First-principles data

Formula, Space group, Functional, Result
Ca3Mg2Al, Cmmm, r2SCAN, permittivity at 633 nm (ε1) -6.0; permittivity at 633 nm (ε2) 12
ZrIn3, Pm-3m, r2SCAN, unscreened plasma energy of free electrons 6.53 eV; lowest plasmon 12.82 eV; sunlight absorbed by an opaque piece 35 %; daylight through a 10 nm film 21 %; mean interband ε2 from 800 to 2500 nm 31
Ti3Rh, Immm, r2SCAN, nearest neighbours (Ti–Rh) 2.66 Å
Ni2CoTeO6, R3, r²SCAN+U, field gradient Vzz (Co) 9.27 ×10²¹ V/m²; field gradient's asymmetry (Co) 0.00; quadrupole coupling size (Co) 94.2 MHz; highest NQR line (Co) 20.2 MHz; field gradient Vzz (Te) 1.08 ×10²¹ V/m²; field gradient's asymmetry (Te) 0.00
Ca2MgCl6, C2/m, r²SCAN+rVV10, electron mass (along b) 0.53 m_e; electron mass (at 4° from a) 1.7 m_e; electron mass (at 4° from the normal to the ab plane) 9.3 m_e
KPbCoCl5, C2/c, r²SCAN+U+rVV10, volume 30.0 Å³/atom
ordered MgHf0.5Ti0.5, R3m, r2SCAN, field gradient Vzz (Hf) 15.9 ×10²¹ V/m²; field gradient's asymmetry (Hf) 0.00; quadrupole coupling size (Hf) 1298 MHz; highest NQR line (Hf) 278 MHz; field gradient Vzz (Ti) 3.48 ×10²¹ V/m²; field gradient's asymmetry (Ti) 0.00
MgMnGaO4, P4_122, r²SCAN+U, mean Bader charge (Mg) 1.75 e; mean Bader charge (Mn) 1.83 e; mean Bader charge (Ga) 1.94 e; mean Bader charge (O) -1.38 e